Substitutional C on the Al site (C$_{\mathrm{Al}}$) in MgTiIrAl in F$\bar{4}$3m was studied in r²SCAN with HSE06 band edges (remark: further charges may be stable), where its (0/-) CTL above the VBM equals 0.01 eV, its (0/-) CTL below the CBM equals 1.61 eV, its (-/3-) CTL above the VBM equals 0.22 eV and its (-/3-) CTL below the CBM equals 1.40 eV.
Within r2SCAN meta-GGA, a chemically disordered alloy of Cr$_{0.75}$Ni$_{0.25}$Si in P2$_{1}$3 is found to have a mean absolute spin magnetic moment within Cr atomic spheres of 1.33 μ_B.
Within r²SCAN with HSE06 band edges, substitutional K on the Ba site (K$_{\mathrm{Ba}}$) in Ba$_{8}$Al$_{10}$O$_{5}$(BO$_{3}$)$_{12}$ in P$\bar{1}$ (site 2i at 0.28 0.45 0.86) (remark: further charges may be stable) is found to have an emission bandwidth at room temperature for electron capture by a center of charge 0 of 0.92 eV.
Within r²SCAN+U, NaCrSi$_{2}$O$_{6}$ (1 0 0) in C2/c (top layer a half layer of NaCr, then O) is found to have a surface energy per unit area of 1.41 J/m².
Within r²SCAN with HSE06 band edges, interstitial H (H$_{\mathrm{i}}$) in KS$_{2}$O$_{3}$ in Cc is found to have a number of unpaired electrons (q = +1) of 0.00, a number of unpaired electrons (q = 0) of 1 and a number of unpaired electrons (q = -1) of 0.00.
Within RPA+ on r²SCAN's orbitals, interstitial Hf (Hf$_{\mathrm{i}}$) diffusion in GaAs (zinc-blende, charge state +2, unpaired electrons: 2) (remark: The search reached its limit of time before it had tried every likely hop, so a lower path is likelier than usual; If the spin changes on the way, to 0 unpaired electrons, the barrier in r2SCAN could be as low as 0.98 eV; If the spin changes on the way, to 0 unpaired electrons, the barrier in HSE06 could be as low as 1.01 eV) is found to have a ΔE$_{m}$ for three-dimensional migration of 1.73 eV.
Within DD-RSH-CAM, Zn vacancy in Zn2GeSiN4 in P21 (site 2a at 0.08 0 0.37) (remark: further charges may be stable) is found to have a (4+/+) CTL above the VBM of 0.52 eV, a (4+/+) CTL below the CBM of 4.28 eV, a (+/-) CTL above the VBM of 1.56 eV, a (+/-) CTL below the CBM of 3.24 eV, a (-/2-) CTL above the VBM of 2.20 eV and a (-/2-) CTL below the CBM of 2.61 eV.
Substitutional Zn on the Mg site (Zn$_{\mathrm{Mg}}$) in calcite-type MgCO$_{3}$ (in the growth that favours it most) was studied in r²SCAN with HSE06 band edges (remark: further charges may be stable), where its defect formation energy at the valence band maximum (q = 0) equals 0.08 eV.
Interstitial Zr (Zr$_{\mathrm{i}}$) in Zr(PO$_{4}$)F in C2/c was studied in r²SCAN with HSE06 band edges (remark: further charges may be stable), where its E$_{ZPL}$ (hole capture, initial charge +3) equals 3.10 eV, its relaxation energy for hole capture in charge state +3 equals 1.39 eV, its mean phonon energy of the q → q + 1 hole-capture transition with q = +3 equals 72 meV, its lower-bound estimate of the Huang–Rhys parameter S for hole trapping in charge state +3 equals 19.1, its ΔE$_{b}$ (classical, nonradiative hole capture, q = +3) equals 0.53 eV and its luminescence peak if a centre of charge +3 captures a hole radiatively equals 1.71 eV.
Within r2SCAN meta-GGA, orthorhombic MgSiN$_{2}$ is found to have a nearest-neighbour bond length d(Si–N) of 1.73 Å and a nearest-neighbour bond length d(Mg–N) of 2.07 Å.
Within HSE06 hybrid DFT, Ba$_{3}$(BO$_{3}$)$_{2}$ (0001) in R$\bar{3}$c (top layer BO$_{3}$, then 3 Ba, from the bulk band edges) is found to have an ionization energy of 5.17 eV.
Within r²SCAN with HSE06 band edges, Mg on Al's site in GaAl3N4 in Pmn21 (site 4b at 0.25 0.33 0.5, in the growth that favours it most) (remark: further charges may be stable) is found to have a defect formation energy at the valence band maximum (q = 0) of 2.23 eV and a defect formation energy at the valence band maximum (q = -1) of 3.14 eV.
Within r2SCAN meta-GGA, Cu and Zn on each other's sites in Sr9Cu2Zn4O14 in C2/m (charge: 0) is found to have an antisite pair formation energy (nearby sites) of 1.71 eV.
Within r²SCAN with HSE06 band edges, Ga vacancy in GaPSeS3 in P1 (remark: further charges may be stable) is found to have a (3+/+) CTL above the VBM of 0.27 eV, a (3+/+) CTL below the CBM of 2.87 eV, a (+/-) CTL above the VBM of 1.00 eV, a (+/-) CTL below the CBM of 2.14 eV, a (-/2-) CTL above the VBM of 2.02 eV and a (-/2-) CTL below the CBM of 1.12 eV.
Substitutional Co on the Ga site (Co$_{\mathrm{Ga}}$) in Ga$_{3}$AlN$_{4}$ in Pm (site 1b at 0.0 0.5 0.5, in the growth that favours it most) was studied in r²SCAN with HSE06 band edges, where its defect formation energy at the valence band maximum (q = +2) equals 1.05 eV, its defect formation energy at the valence band maximum (q = +1) equals 1.59 eV, its defect formation energy at the valence band maximum (q = 0) equals 2.45 eV and its defect formation energy at the valence band maximum (q = -1) equals 4.50 eV.
Within r2SCAN meta-GGA, a pair made of substitutional N on the S site and substitutional Nb on the Mo site (N$_{\mathrm{S}}$–Nb$_{\mathrm{Mo}}$) in molybdenite (MoS$_{2}$) in P6$_{3}$/mmc is found to have a (0/-) CTL above the VBM of 0.16 eV and a (-/2-) CTL above the VBM of 0.59 eV.